DFT results

Task: estimate the r²SCAN+rVV10 result for the (010) surface of InIr3Te2S3 (space group P212121).
Answer: surface energy 1.12 J/m²

Task: estimate the r²SCAN result for interstitial H in NaAuIn3Sn (space group Cmcm).
Answer: E_b of one added H atom -0.68 eV, ΔV on adding one H atom 7.6 Å³ and change in total magnetization of the cell upon insertion of one H atom 0.00 μ_B

Task: estimate the r²SCAN result for CaSi4O9 (space group P21/c).
Answer: V/N 14.1 Å^3/atom

Task: estimate the r²SCAN result for CuLaOI2(001) (space group P2_1/m, monoclinic) (another cut).
Answer: surface energy 0.36 J/m²

Task: estimate the r²SCAN+rVV10 result for GaSrSbO (space group P6_3mc, hexagonal).
Answer: ρ 5.26 g/cc, decomposition energy ΔE_d (compound minus competing phases) 27 meV/atom and cohesive energy 4.30 eV atom⁻¹

Q: What does r²SCAN give for CaCs2GeCl6 (space group Fm-3m, cubic)?
A: The B_0 is 29 GPa.

Task: estimate the r²SCAN+rVV10 result for Al3PS3 (space group Pmn2_1, orthorhombic).
Answer: V/N 21.4 Å^3/atom

Task: estimate the r²SCAN result for AlNi7 (space group Fm-3m, cubic).
Answer: maximum on-site magnetic moment 0.89 μ_B, net magnetization 0.54 T, unsigned degree of spin polarisation at E_F 64 % and energy change from FM to the most stable non-FM ordering 37 meV per magnetic atom